First-principles data

tetragonal Sc$_2$WO$_6$ [P4$_2$/mnm] by DFT (r2SCAN) => density 5.82 g/cm³, energy above competing phases 9 meV/atom, cohesive energy 6.87 eV/atom
monoclinic Cu$_2$ZnGeTe$_2$S$_2$ [C2] by r2SCAN+rVV10 => density 5.46 g/cm³, energy above competing phases 56 meV/atom, cohesive energy 3.50 eV/atom
YTiSbO6 [P312] by r2SCAN+rVV10 => density 5.28 g/cm³, energy above competing phases 27 meV/atom, cohesive energy 6.14 eV/atom
Sr3TeO6 [R-3] by DFT (PBEsol) => density 5.44 g/cm³
rhombohedral magnesium hafnate (MgHfO$_3$) [R3c] by DFT (r2SCAN) => density 7.36 g/cm³, energy above competing phases 35 meV/atom, cohesive energy 6.78 eV/atom
Y2B4C [Immm] by DFT (r2SCAN) => density 4.75 g/cm³, energy above competing phases -6 meV/atom, cohesive energy 6.45 eV/atom, states at Fermi level 0.22 per eV per atom
tetragonal CaMg$_6$Zn$_2$ [P4/mmm] by DFT (r2SCAN) => density 2.60 g/cm³, energy above competing phases 14 meV/atom, cohesive energy 1.79 eV/atom, states at Fermi level 0.44 per eV per atom
monoclinic Hf$_2$Ti$_2$N$_3$ [C2/m] by DFT (r2SCAN) => density 9.79 g/cm³, energy above competing phases 0 meV/atom, cohesive energy 6.98 eV/atom, states at Fermi level 0.42 per eV per atom
triclinic PdIn$_7$Se$_{20}$ [P1] by r2SCAN+rVV10 => density 5.30 g/cm³, energy above competing phases 78 meV/atom, cohesive energy 3.13 eV/atom
chalcopyrite-ordered Ga$_2$SbAs by r2SCAN+rVV10 => density 5.51 g/cm³, energy above competing phases 17 meV/atom, cohesive energy 3.29 eV/atom
tetragonal La$_2$Cu$_2$Sn [P4/mbm] by DFT (r2SCAN) => density 7.30 g/cm³, energy above competing phases 69 meV/atom, cohesive energy 4.24 eV/atom, states at Fermi level 0.55 per eV per atom
triclinic Li$_6$Mn$_{15}$O$_{32}$ [P$\bar{1}$] by r2SCAN+U => density 4.22 g/cm³, energy above competing phases 60 meV/atom, states at Fermi level 0.10 per eV per atom
orthorhombic Tl$_2$Ni$_3$S$_4$ [Fmmm] by DFT (r2SCAN) => density 6.33 g/cm³, energy above competing phases -15 meV/atom, cohesive energy 3.81 eV/atom
triclinic BGGS (BaGa$_2$GeS$_6$) [P1] by DFT (r2SCAN) => density 3.80 g/cm³, energy above competing phases -9 meV/atom, cohesive energy 4.04 eV/atom [expt.: BaGa2GeS6 (trigonal, R3): density = 3.902 g/cm³ (X-ray density)]
monoclinic TeSe$_5$ [C2] by r2SCAN+rVV10 => density 5.18 g/cm³, energy above competing phases 1 meV/atom, cohesive energy 2.67 eV/atom
rhombohedral BiCd$_2$AlO$_6$ [R3] by DFT (r2SCAN) => density 7.44 g/cm³, energy above competing phases 12 meV/atom, cohesive energy 4.17 eV/atom
rhombohedral Sc$_4$ZnAl$_3$ [R$\bar{3}$m] by DFT (r2SCAN) => density 3.56 g/cm³, energy above competing phases 0 meV/atom, cohesive energy 4.01 eV/atom, states at Fermi level 0.43 per eV per atom
monoclinic Pb$_2$TeO$_5$ [C2/c] by r2SCAN+rVV10 => density 8.87 g/cm³, energy above competing phases -33 meV/atom, cohesive energy 4.17 eV/atom [expt.: density = 8.806 g/cm³ (ottoite, calculated from X-ray cell)]
tetragonal BaPr$_2$PdO$_5$ [P4/mbm] by DFT (r2SCAN) => density 7.30 g/cm³, energy above competing phases -36 meV/atom
rhombohedral Cr$_2$Rh$_2$N [R$\bar{3}$m] by r2SCAN+rVV10 => density 9.45 g/cm³, energy above competing phases 130 meV/atom, cohesive energy 5.12 eV/atom, states at Fermi level 0.69 per eV per atom
hexagonal Li$_2$CuP [P6$_3$/mmc] by optB86b-vdW => density 3.36 g/cm³, energy above competing phases -50 meV/atom, states at Fermi level 0.09 per eV per atom
cubic Ca$_3$Ir$_4$Si$_4$ [I$\bar{4}$3m] by DFT (r2SCAN) => density 8.14 g/cm³, energy above competing phases -11 meV/atom, cohesive energy 5.82 eV/atom, states at Fermi level 0.46 per eV per atom
orthorhombic TlGeS$_2$ [Pnma] by DFT (r2SCAN) => density 5.31 g/cm³, energy above competing phases 0 meV/atom, cohesive energy 3.44 eV/atom
tetragonal CdAl$_4$Sb$_4$S [I$\bar{4}$] by r2SCAN+rVV10 => density 4.42 g/cm³, energy above competing phases 78 meV/atom, cohesive energy 3.35 eV/atom